At the r²SCAN+rVV10 level, Hf substituting for Ni in B2 NiAl (Pm-3m) (1 in 16) shows a substitution energy of 3.1 eV. At the DFT (r2SCAN) level, a neutral La-on-Rh antisite defect (LaRh) in La$_2$RhSi$_3$ (P6/mmm, #191) (24-site supercell) shows a mean outward shift of the defect site's first shell of neighbours of 0.120 Å and a largest shift of a host atom of 0.322 Å. According to DFT (PBEsol), ordered Ta$_{0.5}$Nb$_{0.5}$P(010) surface (Pc, #7) (14.1 Å thin film) has a work function of 4.1 eV. At the r²SCAN+D3(BJ)-ATM level, the (10-10) surface of Mg3RuRh2Sn3 (P-62m) (13.0 Å film) shows a calculated band gap of 0.0 eV. According to hybrid DFT (HSE06), SrCa$_2$In$_2$As$_4$ (C2/m, #12) has a formation energy of -0.9 eV/atom. According to r²SCAN+rVV10, Hf$_2$SnS$_5$Se (Cm, #8) has a calculated band gap of 1.1 eV. According to hybrid DFT (HSE06), Ti2Ni2AlBi (I-42d) (remark: doubtful: it includes the strain energy of another functional's geometry) has a formation energy of -0.5 eV/atom. At the DFT (r2SCAN) level, SrMgHfZrSb$_4$ (P-1, #2) shows a volume of 28 Å³/atom. According to optB88-vdW, Zr-site Mo (MoZr) (13-fold site) in Co$_2$Zr$_3$Si$_4$ (C2/m, #12) (1 out of 9) has a density of states within about 0.4 eV of the Fermi level of 0.609 states/eV per atom. According to DFT (PBEsol), Mo4RuRh7Co4 (Fmm2) has a mean distance from Rh to its 12 nearest neighbours of 2.648 Å. At the PBEsol+D3(BJ) level, Zn$_3$S$_2$Se(110) surface (Cmc2$_1$, #36) (11.3 Å thin film) shows a calculated band gap of 2.2 eV. According to HISS, a neutral Sr vacancy in SrLaAuIn (F-43m) (32-atom cell) has a density of states within about 0.4 eV of the Fermi level of 0.583 states/eV per atom. At the DFT (r2SCAN) level, TaNb3Co8 (Imm2) (remark: doubtful) shows a formation energy of -0.1 eV/atom. At the WC level, SrScSb(100) surface (P4/nmm, #129) (11.3 Å thin film) shows a work function of 2.4 eV. At the DFT (PBEsol) level, vanadium-site Ti (Ti$_{V}$) in NiV$_2$S$_4$ (P-1, #2) (1 out of 10) shows a density of states within about 0.4 eV of the Fermi level of 0.692 states/eV per atom. According to r²SCAN+SOC, Au3Ag2In (P-6m2) has a density of states within about 0.2 eV of the Fermi level of 0.275 states/eV per atom.